Simulation summary

YTi2Ga2 in I4/mmm, No. 139 by SCAN+rVV10 => density of states within about 0.2 eV of the Fermi level 0.705 states/eV per atom, spin polarisation near the Fermi level 11.61 %, largest spin moment on one atom 0.842 μB
PtNiCu3 in Imm2, (010) surface, 3.5 Å film by DFT-HSE06 => density of states within about 0.2 eV of the Fermi level 0.264 states/eV per atom, spin polarisation near the Fermi level -3.99 %, largest spin moment on one atom 1.030 μB
WSnS4 in Pmmn, sheet, 2 layers by DFT-HSE06 => density of states within about 0.2 eV of the Fermi level 0.186 states/eV per atom
YPtPdIn in F-43m, (110) surface, 11.8 Å film by rVV10 => density of states within about 0.2 eV of the Fermi level 0.552 states/eV per atom
Ca2MgPt2 in Immm, No. 71 by DFT-PBEsol => density of states within about 0.2 eV of the Fermi level 0.413 states/eV per atom
PtCu2Al in C2/m, No. 12, (010) slab, film thickness 8.3 Å by SG4 (remark: doubtful) => density of states within about 0.2 eV of the Fermi level 0.395 states/eV per atom
MgRuGa in I4mm, No. 107 by DFT-r2SCAN => density of states within about 0.2 eV of the Fermi level 0.425 states/eV per atom, mean Fermi velocity 4.606 10⁵ m/s
PdAuAl4, (101) thin film, around 14 Å thick, {111} surface in the parent cubic setting by DFT-HSE06 (remark: doubtful) => density of states within about 0.2 eV of the Fermi level 0.373 states/eV per atom
Sr2CuSi in R3m, (11-20) surface, 4.2 Å film by r2SCAN+SOC => density of states within about 0.2 eV of the Fermi level 0.633 states/eV per atom
GdCoSi3 in I4mm, No. 107, (100) slab, film thickness 8.1 Å by BEEF-vdW => density of states within about 0.2 eV of the Fermi level 0.495 states/eV per atom, spin polarisation near the Fermi level 1.05 %, largest spin moment on one atom 6.742 μB
Y3Sb2Te, (10-10) thin film, around 11 Å thick, {211} surface in the parent cubic setting, substitutional Lu on the outermost Y sites by DFT-r2SCAN => density of states within about 0.2 eV of the Fermi level 0.551 states/eV per atom
ZrRh5Al4, (101) thin film, thickness t ≈ 9 Å (ordered-cell indices), Mg substitution at the outermost Al sites by DFT-r2SCAN => density of states within about 0.2 eV of the Fermi level 0.433 states/eV per atom
BaCd2 in Imma, No. 74 by r2SCAN+rVV10+SOC => density of states within about 0.2 eV of the Fermi level 0.678 states/eV per atom
LaTeSe2O in P4/nmm, No. 129 by DFT-PBEsol => density of states within about 0.2 eV of the Fermi level 0.154 states/eV per atom
PtNiAl2, (110) film, about 8 Å thick, with Fe for the outermost Al by HSEsol (remark: doubtful: the cells may be in different spin or electronic states, so their differences needn't come from the stated change) => density of states within about 0.2 eV of the Fermi level 0.236 states/eV per atom, spin polarisation near the Fermi level 20.00 %
ZrTiAs in I4/mmm, No. 139, (100) slab, film thickness 3.7 Å by DFT-PBEsol => density of states within about 0.2 eV of the Fermi level 1.435 states/eV per atom
Sc2Mo2C3 in C2/m by TASK => density of states within about 0.2 eV of the Fermi level 0.326 states/eV per atom
Sr3RhIn3Sn2 in P-62m, No. 189 by HISS => density of states within about 0.2 eV of the Fermi level 0.565 states/eV per atom
Mg2Y3Ag in P4/mmm, No. 123 by BEEF-vdW => density of states within about 0.2 eV of the Fermi level 1.098 states/eV per atom
Ta6NbCo6 in R-3m, No. 166, (10-11) slab, film thickness 8.4 Å by DFT-r2SCAN => density of states within about 0.2 eV of the Fermi level 1.191 states/eV per atom
Mg2AuAg in Fm-3m, No. 225 by DFT-PBEsol => density of states within about 0.2 eV of the Fermi level 0.269 states/eV per atom, mean Fermi velocity 12.78 10⁵ m/s
Nb6Mo5Al in Immm, (001) surface, 6.8 Å film by r2SCAN+SOC => density of states within about 0.2 eV of the Fermi level 1.051 states/eV per atom
CsCl-type AgCd, (110) slab, film thickness 9.4 Å by DFT-PBEsol (remark: doubtful) => density of states within about 0.2 eV of the Fermi level 0.320 states/eV per atom
IrCo2 in P-6m2, No. 187, (11-20) slab, film thickness 3.9 Å by DFT-PBEsol (remark: not the ground state) => density of states within about 0.2 eV of the Fermi level 1.386 states/eV per atom, spin polarisation near the Fermi level -33.74 %, largest spin moment on one atom 1.929 μB
In5Bi in R32, No. 155, (10-10) slab, film thickness 6.6 Å by DFT-PBEsol (remark: doubtful: the cells may differ in a second way, such as a distortion that only some of them made, so their differences needn't come from the stated change) => density of states within about 0.2 eV of the Fermi level 0.487 states/eV per atom
Co3Cu2 in R-3m, (10-11) surface, 8.5 Å film by DFT-r2SCAN => density of states within about 0.2 eV of the Fermi level 0.624 states/eV per atom, spin polarisation near the Fermi level -53.82 %, largest spin moment on one atom 2.030 μB
HfAuCuIn, (110) thin film, approx. thickness 9 Å, Ag instead of the outermost Cu by DFT-PBEsol => density of states within about 0.2 eV of the Fermi level 0.465 states/eV per atom
VPd, (001) film, about 12 Å thick, with Ni for the outermost Pd by HSE03 => density of states within about 0.2 eV of the Fermi level 1.048 states/eV per atom
Ba4Ga in I4/m, No. 87, (101) slab, film thickness 11.6 Å by DFT-PBEsol => density of states within about 0.2 eV of the Fermi level 1.240 states/eV per atom
Ti5RhCo4 in P4/mmm, No. 123 by BEEF-vdW => density of states within about 0.2 eV of the Fermi level 1.039 states/eV per atom, spin polarisation near the Fermi level 16.31 %, largest spin moment on one atom 0.837 μB
HfPd2Cu in Pmmn, No. 59 by r2SCAN+SOC => density of states within about 0.2 eV of the Fermi level 0.388 states/eV per atom
InSe, (001) thin film, with a thickness of about 9 Å by DFT-PBEsol => density of states within about 0.2 eV of the Fermi level 0.382 states/eV per atom